DFT results

## CuMgO2 (P-6m2, #187), (0001) plane strained biaxially by +1%
PET-OMat-S (machine-learned potential) results
strain energy per atom: 1.441 meV/atom
average in-plane normal stress (+ tensile, − compressive): 1.952 GPa

## VNbO4 (I-4m2), +0.5% biaxial strain in the (001) plane
MACE-MPA-0 (machine-learned potential) results
strain energy per atom: 0.546 meV/atom
average in-plane normal stress (+ tensile, − compressive): 1.356 GPa

## TiCoCu2 (Pmmm), +1.5% uniaxial strain along [100], other dimensions held
MACE-MPA-0 (machine-learned potential) results
strain energy per atom: 1.552 meV/atom
σ_uniaxial (tensile > 0): 2.564 GPa

## ordered MgScAl0.5Ga0.5O4 (Pm, #6), under uniaxial strain of -0.8% in the [100] direction
DFT-LDA results
strain energy per atom: 0.452 meV/atom
σ_uniaxial (tensile > 0): -1.548 GPa

## 4H-CSi (P6_3mc, #186), (0001) plane strained biaxially by +1.5%
GFN1-xTB (tight binding) results
strain energy per atom: 7.588 meV/atom
average in-plane normal stress (+ tensile, − compressive): 7.005 GPa

## ZrO2 (Pca21), -2% biaxial strain in the (001) plane
GGA-PBEsol results
strain energy per atom: 13.59 meV/atom
average in-plane normal stress (+ tensile, − compressive): -9.560 GPa

## SnGeSb4Te8, sheet, +1% uniaxial strain along a shortest lattice vector
PET-MAD-S 1.6 (machine-learned potential) results
strain energy per atom: 0.445 meV/atom
uniaxial membrane stress (negative in compression): 0.621 N/m

## BN, two-dimensional (2D) nanosheet, uniaxial strain εxx = +2.4%, x ∥ shortest lattice vector
GGA-PBEsol results
remark: doubtful: it includes the strain energy of another functional's geometry
strain energy per atom: 16.31 meV/atom

## GaO6Sc3 (R3, #146), (11-20) plane strained biaxially by -1.5%
GGA-PBEsol results
strain energy per atom: 4.898 meV/atom
average in-plane normal stress (+ tensile, − compressive): -4.503 GPa

## ordered In0.5Ga0.5S, two-dimensional (2D) nanosheet, biaxially strained in plane by +1%
optB86b-vdW results
strain energy per atom: 1.407 meV/atom
average in-plane stress (tensile positive): 0.857 N/m

## Ga4Sb3As (Cm), +1% biaxial strain in the (001) plane
MACE-MPA-0 (machine-learned potential) results
strain energy per atom: 1.601 meV/atom
average in-plane normal stress (+ tensile, − compressive): 0.895 GPa

## Ba3HfO9Ti2 (Pmm2, #25), under uniaxial strain of +0.8% in the [010] direction
SevenNet-0 (machine-learned potential) results
strain energy per atom: 0.579 meV/atom
σ_uniaxial (tensile > 0): 1.646 GPa

## ordered W0.75Mo0.25S0.75Se1.25 (Cm, #8), (100) plane strained biaxially by +0.8%
PET-OMAD-S+D3(BJ) (machine-learned potential) results
strain energy per atom: 1.888 meV/atom
average in-plane normal stress (+ tensile, − compressive): 2.111 GPa

## ordered TiSi0.75Ge0.25 (P2/m, #10), biaxially strained by +1% in the (001) plane, cell otherwise fixed
PET-OMat-S (machine-learned potential) results
strain energy per atom: 2.441 meV/atom
average in-plane normal stress (+ tensile, − compressive): 2.499 GPa

## zinc-blende ZnSe (F-43m), -1% biaxial strain in the (001) plane
GGA-PBEsol results
strain energy per atom: 1.300 meV/atom
average in-plane normal stress (+ tensile, − compressive): -0.818 GPa

## ordered KSnAs0.5Sb0.5 (P3m1, #156), under uniaxial strain of -1% in the [1-100] direction
PET-OMAD-S+D3(BJ) (machine-learned potential) results
strain energy per atom: 0.362 meV/atom
σ_uniaxial (tensile > 0): -0.372 GPa

## AuITe2 (Pmma, #51), [010], [100] shear strain component = +1.5%
GGA-PBE results
strain energy per atom: 0.062 meV/atom
shear component of the stress tensor: 0.045 GPa

## bct Sn (I4/mmm), -2.4% biaxial strain in the (110) plane
GFN1-xTB (tight binding) results
remark: doubtful: it relaxed to a cell whose proportions differ from the given one's by over 8%
strain energy per atom: 14.57 meV/atom
average in-plane normal stress (+ tensile, − compressive): -4.166 GPa

## Cd5SeTe4 (R3m), -2.4% biaxial strain in the (0001) plane
bond-order (force field) results
strain energy per atom: 8.617 meV/atom
average in-plane normal stress (+ tensile, − compressive): -1.727 GPa

## O8RuV3 (Cmmm, #65), under uniaxial strain of -1% in the [001] direction
PET-OMat-S (machine-learned potential) results
remark: doubtful: it relaxed to a cell whose proportions differ from the given one's by over 8%
strain energy per atom: 0.689 meV/atom
σ_uniaxial (tensile > 0): -2.169 GPa

## ordered SnS1.5Te0.5 (R-3m, #166), under uniaxial strain of -1% in the [11-20] direction
PET-OMAD-S (machine-learned potential) results
strain energy per atom: 0.438 meV/atom
σ_uniaxial (tensile > 0): -0.548 GPa

## FK (Fm-3m, #225), (111) plane strained biaxially by +1.2%
PBE+D3(BJ) results
strain energy per atom: 0.533 meV/atom
average in-plane normal stress (+ tensile, − compressive): 0.589 GPa

## Ba2TiSnO6 (P4/mmm), +4.5% biaxial strain in the (001) plane
rigid-ion Morse (force field) results
strain energy per atom: 37.71 meV/atom
average in-plane normal stress (+ tensile, − compressive): 9.263 GPa

## ordered Cd0.5Zn0.5Ga2O4 (C2/m, #12), (001) plane strained biaxially by +1%
GGA-PBE results
strain energy per atom: 1.917 meV/atom
average in-plane normal stress (+ tensile, − compressive): 2.895 GPa